Calculations on a sheet of BiSbTe₃ (R3m) (3-layer-thick film) with HSE06@PBE yield a calculated minimum vertical band gap of 0.558 eV.
With CHGNet 0.3.0 (machine-learned potential), we obtain for a ZnBeO₂(110) slab (I-42d) (9.0 Å thick film) a surface energy of 0.80 J/m2.
With GFN1-xTB (tight binding), we obtain for ordered Al₂.₅Ga₁.₅BAs₅ (R3m) a highest Gamma-point phonon wavenumber of the calculated cell of 587.9 cm⁻¹.
Calculations on the neutral V_{B} defect in calcite-type iron borate (cell size N_atoms = 40) with GGA-PBE yield an average outward breathing displacement of the defect's nearest neighbours of 0.261 Å and a maximum atomic displacement in the host lattice of 0.309 Å.
With GGA-PBEsol, we obtain for an orthorhombic chromium vanadate(110) slab (Cmcm) (13.8 Å thick film) an avg. NN distance rNN of 1.736 Å, a slab thickness between the outermost nuclei of 12.09 Å and a shortest interatomic distance d_min of 1.664 Å.
Calculations on a cubic double perovskite BYNO(110) slab (6.0 Å thick film) with LAK yield an electron affinity of 2.75 eV.
Calculations on a sheet of ScGe2SbSe5 (P3m1) (1 layer) with DFT-LDA (remark: doubtful) yield an electron affinity of 5.67 eV.
Calculations on ordered Cd₀.₈Zn₀.₂Te (R3m) with PET-OMAD-S (machine-learned potential) yield a formation energy from the elements of -0.37 eV/atom.